Crystal, Symmetry, System, Functional, Remark, Result
S at the Σ19 symmetric tilt GB with boundary plane (116) and tilt axis [1-10] in bcc Mo, -, "interstitial, 1.63 solute atoms/nm²", PBEsol + Landauer transport, the same calculation in r2SCAN missed its lab check on pure metals' clean boundaries; may not be converged, solute-induced increase in specific grain boundary resistance 0.061 fΩ m²; resistance-area product 0.881 fΩ m²; average probability of electron reflection 52.8 %; specific Landauer conductance (per unit area) 0.5997 ×10¹⁵ S/m²
surface step CH3C(O)CHCHCHC* + O* → CH2C(O)CHCHCHC* + OH* on the (211) face of rhodium, -, -, rev-vdW-DF2, "this method missed its lab check; the barrier may be too low, as DFT didn't follow the whole path", activation energy relative to the separately adsorbed reactants 1.28 eV
NiSi2, Fm-3m, 0.2 at.% excess Ni, PBEsol + dilute-defect thermodynamics, the same calculation in r2SCAN missed its lab check on diffusion in compounds; which defect holds an off-stoichiometry is unsure, "E_a,eff(V_Ni, 300 °C), formation plus migration 3.63 eV; E_a,eff(V_Si, 300 °C), formation plus migration 1.72 eV; total effective activation energy Q for diffusion by the Ni antisite/vacancy defect pair at 300 °C, sum of formation and migration terms 2.11 eV; Q_eff for diffusion via divacancies at 300 °C, E_f + E_m 3.28 eV; E_a = E_f + E_m for diffusion by the Ni interstitial mechanism at 300 °C, effective value 3.17 eV; E_a = E_f + E_m for diffusion by the Si interstitial mechanism at 300 °C, effective value 4.44 eV"
reaction NiCp2(g) + SiH3CH3(g) → NiSi(s) + 2 CpH(g) + 1/2 C2H4(g) + H2(g), -, -, rev-vdW-DF2, "this method missed its lab check, putting depositions too far uphill", "electronic energy of reaction -1.19 eV; free energy change of the reaction at 200 °C, 1 bar of each gas -2.06 eV; free energy change of the reaction at 300 °C, 1 bar of each gas -2.24 eV; free energy change of the reaction at 400 °C, 1 bar of each gas -2.41 eV"
low-density a-SiO2, -, "one Ar atom, guest at the saddle point in one glass model's migration bottleneck, inside a ring with 9 Si and 9 O members, centred 2.61 Å from the nearest atom before gas insertion, tightest contact Ar to O 2.83 Å", r2SCAN+rVV10, the glass is a bond-switching model, argon partial charge from Bader analysis 0.00 e; maximum displacement magnitude among the glass matrix atoms 0.22 Å; strain energy of the glass network 0.09 eV
surface step Mo(OH)* + H* → Mo* + H2O* over Si-terminated MoSi2(112) (tetragonal phase), -, -, RPBE//rev-vdW-DF2, this method puts whole depositions too far uphill, reaction energy at infinite separation of the adsorbed species 1.61 eV
gas-phase dissociation SnMe(OMe)2 → Sn(OMe)2 + CH3, -, -, B2GP-PLYP-D3(BJ)//ωB97X-D3(BJ), not checked against measurements, D_0 0.65 eV
amorphous InGaZnO4 with a low mass density of 5.53 g cm⁻³, -, "O atom (bonded to 1 In, 2 Ga and 1 Zn; 3.85 Å from the defect) at an O vacancy (charge +2; the missing O was bonded to 1 In and 2 Ga; nearest metals In at 2.3 Å, Ga at 2.5 Å, Zn at 2.9 Å, Ga at 3.1 Å and Ga at 3.5 Å)", DFT (r2SCAN), such values missed their lab check; a learned potential made the glass, ¹⁷O quadrupolar coupling constant C_Q 2.48 MHz; electric-field-gradient (EFG) asymmetry η 0.60
SiHCl3 + N2H4 → SiCl3NHNH2 + H2 (gas-phase protonolysis), -, -, CCSD(T)//ωB97X-D3(BJ), -, reaction enthalpy ΔH_r (298 K) -62.6 kJ mol⁻¹
an O vacancy holding one H in amorphous Sn-Zn oxide (Sn:Zn = 1:2), -, "charge -1, with H bonded to Sn at 1.70 Å, and 2.29 Å from the nearest O", DFT (r2SCAN), a learned potential made the glass; this method's wavenumbers just missed their lab check, highest harmonic wavenumber of H 1949 cm^-1; q_Bader(H) -0.25 e
zinc-blende GaAs, F-43m, "Cl on As's site, charge +1, spin 1/2, about C3v symmetry, nucleus: As with 4 Ga at 2.45 Å, 6.16 Å from the atom with the most spin, mean of 3 alike", DD-PBE0 on HSE06 geometries, this charge is never the stable one; the isotropic part lacks core polarization, "A_iso(⁷⁵As) 87.8 MHz; b(⁷⁵As) (anisotropic hf term, A∥ = a + 2b) 5.87 MHz"
gaseous Si(vinyl)4, -, name: tetravinylsilane, PBE0-D3(BJ)//ωB97X-D3(BJ), not checked against measurements, "vertical ionization energy 9.20 eV; ionization energy (adiabatic, cation rearranged) 7.23 eV"
bare (100) face of TiN, -, "reaction [C5H7O2]* + MoCp2H2 → H* + [C5H7O2]MoH(C5H5)2* (MoCp2H2 = bis(cyclopentadienyl)dihydridomolybdenum) at a full inhibitor layer of acetylacetone (enol) (bound by Hacac → C5H7O2* + ½ H2; 3.4 per nm²), less one molecule per cell,, A = 1.78 nm², P = 10 Pa", transition-state theory on r2SCAN+rVV10, "not checked against measurements; a spectator ligand has slipped on or left its metal; from a constrained structure, not a true saddle; the constraint may raise the top; the product can fall back, so it assumes a further step that takes 1 s; with estimated vibrations", "log₁₀ of the net reaction rate per surface site (s⁻¹) at 150 °C, side reactions ignored -40.4; log₁₀ of the net reaction rate per surface site (s⁻¹) at 250 °C, side reactions ignored -35.4; log₁₀ of the net reaction rate per surface site (s⁻¹) at 350 °C, side reactions ignored -31.9"
amorphous Al2O3 with 7.2 OH per 100 Å² of surface, -, "Mo(CO)6 adsorbed on a full inhibitor layer of acetylacetone (enol) (bound by Hacac + OH* → C5H7O2* + H2O; 3.6 per nm²), simulation cell cross-section 1.11 nm²", ωB97M-V//r2SCAN+rVV10, not checked against measurements; one patch of a glass that a learned potential made; the slab has a lower form, E_ads of the molecule (negative = bound) -0.53 eV
an extra Ba atom in fluorosilicate glass (SiOF) with 7% F, -, "charge +2, mean over cells", PBEsol on r2SCAN geometries, not checked against measurements; the glass is a bond-switching model, "E_m (10 Å, from lowest-energy site) 1.09 eV"
3C-SiC, F-43m, "Cl on C's site, charge +1, no free-carrier scattering", PBEsol (partly with r2SCAN force constants) + T-matrix and Boltzmann transport, "the same calculation in r2SCAN missed its lab check on dopants that give free carriers; the defect's scattering is probably a little low; may not be converged in the phonon mesh; from a small supercell, whose images affect the defect strongly", "threshold defect concentration (10% decrease in lattice thermal conductivity κ_lat, 300 K) 3.3e+18 cm^-3; threshold defect concentration (50% decrease in lattice thermal conductivity κ_lat, 300 K) 7.3e+19 cm^-3"
bare Ru(0001), -, "reaction [C6H5N]H* + Ru(EtCp)(dmpd) → [C6H5N]Ru(EtCp)* + Hdmpd (Ru(EtCp)(dmpd) = (2,4-dimethylpentadienyl)(ethylcyclopentadienyl)ruthenium) at a full inhibitor layer of aniline (bound by aniline → C6H6N* + ½ H2; 1.9 per nm²), 1.57 nm² cell, gas at 10 Pa", transition-state theory on r2SCAN+rVV10, not checked against measurements; with estimated vibrations, "log₁₀ of the Arrhenius prefactor for the surface reaction starting from the adsorbed state, in s⁻¹, at 250 °C 14.0; log10 of the rate constant from the adsorbed state in s⁻¹ at 250 °C -4.3"
Pca2₁ HfO2 with an uncompensated oxygen-vacancy concentration of 3.12% of the O sublattice, -, "(111) film under +2% biaxial epitaxial strain, Hf32O62 cell", DFT (LDA), not checked against measurements, "⟨ε^S⟩, static relative permittivity 23.3; clamped out-of-plane dielectric constant of the film (static) 21.8; ⟨ε_∞⟩ 5.59; static k value along the long a-axis at fixed strain 20.7; clamped static relative permittivity along b 25.9; static relative permittivity ε_r along the polar c-axis at constant strain 23.5"
gaseous SnH3, -, name: tin trihydride, binary-encounter-Bethe (BEB) theory on Hartree-Fock orbitals with an ωB97M-V threshold, not checked against measurements, electron energy at the ionization cross section maximum 52 eV
pair of neutral Hg atoms in vacuum, -, "lowest electronic state found, relative to the separated-atom limit", scalar-relativistic MP2, not checked against measurements, interaction energy at a separation of 1.4 Å 75.53 eV; interaction energy at a separation of 1.5 Å 50.31 eV; interaction energy at a separation of 1.6 Å 33.18 eV; interaction energy at a separation of 1.8 Å 14.22 eV; interaction energy at a separation of 2 Å 5.986 eV; interaction energy at a separation of 2.2 Å 2.447 eV
CH3C(C)NC(CH3)NC(CH2)CH2 adsorbed on the Cu(111) surface, -, -, optB88-vdW//rev-vdW-DF2, the same calculation in rev-vdW-DF2 missed its lab check, "formation energy E_f with respect to gaseous CH4, NH3 and H2 10.31 eV"
polar orthorhombic ZrO2 (space group 29) with cation-site Mn at 9.38% and compensating O vacancies on 4.69% of the O sublattice, -, "σ = 0, Zr29Mn3O61 SQS (one configuration), homogeneous P reversal through P4_2/nmc", DFT-PBEsol, "not checked against measurements; a more distorted form of the stress-free polar phase is lower; an electronic state is unsure; the tetragonal structure is no minimum here, so the path may pass by others", "energy of the switched state referenced to the as-built state, dopants staying on the same sites 8.2 meV per formula unit; P_s = ΔP/2 along the c axis 42.4 μC cm⁻²"
"Cl/NH-terminated β-Si3N4(0001) (6.0 Cl/nm², 6.0 NH/nm²)", -, "etch step (*N)2(*NH)SiCl + HCl(g) → (*N)2SiCl2···*NH2 (HCl adding across the Si-N back bond (to *NH)), supercell cross-section 1.50 nm²", HSE06-D3(BJ)//r2SCAN+rVV10 with a CCSD(T) cluster correction, not checked against measurements, ΔE_ads prior to reaction (< 0 when bound) -0.16 eV; reaction energy from separated reactants to product 1.87 eV
amorphous MoO3 with 4.1 OH per nm² (a model of molybdenum's native oxide), -, "reaction O-H* + Hf(NMe2)4 → O-Hf(NMe2)3* + HNMe2 (Hf(NMe2)4 = tetrakis(dimethylamido)hafnium) at a full inhibitor layer of aniline (bound by aniline + OH* → C6H6N* + H2O; 2.7 per nm²), less one molecule per cell,, 1.46 nm² cell", r2SCAN+rVV10, "not checked against measurements; from a constrained structure, not a true saddle; one patch of a glass that a learned potential made; the true top may be higher", apparent barrier (transition state vs. separated reactants) -1.43 eV; activation energy E_a referenced to the adsorbed state 0.43 eV
"tetragonal P42/nmc phase of ZrO2 with La (6.25% of cation sites) and Al (6.25% of cation sites), charge-balanced by vacancies on 3.12% of the O sublattice", -, "fully relaxed, single Zr28La2Al2O62 SQS", r2SCAN+rVV10, "the tetragonal cell is distorted, and is tetragonal only on average", cell volume normalized per cation site 33.90 Å3
the reaction TiCl4* + Si* → TiCl3* + SiCl* on Si-terminated C49-TiSi2(021) (axes a < c < b), -, -, RPBE//rev-vdW-DF2, "the barrier may be too low, as DFT didn't follow the whole path; DFT didn't follow the whole path", activation energy relative to the separately adsorbed reactants 0.72 eV
Si, -, "substitutional hydrogen impurity (H_Si), q = +1, off-site relaxation to a geometry resembling H_i + neighboring vacancy, w/o free-carrier scattering", PBEsol (partly with r2SCAN force constants) + T-matrix and Boltzmann transport, "the same calculation in r2SCAN missed its lab check on dopants that give free carriers; rough, as it's largely extrapolated to long waves; from a small supercell, whose images affect the defect strongly; rough, as an atom is too loosely held to be harmonic; sensitive to a small gap between the defect's levels", lattice part of the thermal conductivity at 300 K with 1 × 10²¹ defects per cm³ 7.11 W/m·K
gallium nitride (GaN), -, "interstitial fluorine (F_i), spin state with total moment 1 μB for defect charge 0 and 0 μB for defect charge -1", hybrid DFT (HSE06), one charge is never the lowest (negative U), mass-weighted displacement ΔQ between charge states 0 and -1 5.77 amu^½ Å; maximum atomic displacement between charge states 0 and -1 0.56 Å
GeH(CO) + H⁺ + 2e⁻ channel in the electron ionization of gas-phase GeH2(CO), -, -, r2SCAN-D4//ωB97X-D3(BJ), not checked against measurements, 0 K thermochemical limit for the reaction 16.20 eV
HfZrO4, P-1, "P on O's site, an ordered alloy, on the 2i site with 1 Hf + 2 Zr + 1 O neighbours at a mean 2.20 Å", hybrid DFT (HSE06), -, "nearest-neighbour distance d_NN of P (neighbour: O), charge +5 1.57 Å; displacement of P from the lattice site in charge state +5 1.34 Å; nearest-neighbour distance d_NN of P (neighbour: O), charge +3 1.64 Å; displacement of P from the lattice site in charge state +3 1.36 Å; nearest-neighbour distance d_NN of P (neighbour: O), charge +1 1.76 Å; displacement of P from the lattice site in charge state +1 1.36 Å"
elementary step SiHCl3* + * → SiCl3* + H* on Ni(111), -, -, RPBE//rev-vdW-DF2, not checked against measurements, reaction energy at infinite separation of the adsorbed species -0.90 eV
SiH2Br2 adsorbed on Si-terminated NbSi2(10-12), -, -, detailed balance with unit sticking on rev-vdW-DF2, "this method missed its lab check on binding energies; some starts fell apart, so it may be short-lived", log₁₀ of the desorption rate coefficient in s⁻¹ at 200 °C 5.9; log₁₀ of the desorption rate coefficient in s⁻¹ at 300 °C 7.8; log₁₀ of the desorption rate coefficient in s⁻¹ at 400 °C 9.1